Computed values

Compound & Space group & Theory & Remark & Formation enthalpy [eV atom⁻¹] \\
\hline
ZrTaNbMoS$_8$ & Cm & r2SCAN+D3(BJ) & - & -1.3 \\
In$_3$AlN$_3$Sb & P3m1 & DFT-r2SCAN & - & -0.3 \\
In3ScO6 & R-3 & DFT (LDA) & doubtful: it includes the strain energy of another functional's geometry & -2.4 \\
Ni2AgRu4 & Imm2 & SevenNet-0 (machine-learned potential) & - & 0.2 \\
CaCo2P2 & I4/mmm & MACE-MPA-0 (machine-learned potential) & - & -0.9 \\
VZnCd$_2$Al$_3$ & C2/m & DFT-r2SCAN & - & 0.0 \\
CsAu2As & Cmcm & SCAN & doubtful: it includes the strain energy of another functional's geometry & -0.5 \\
MoCoIrGe & F-43m & DFT-r2SCAN & - & 0.0 \\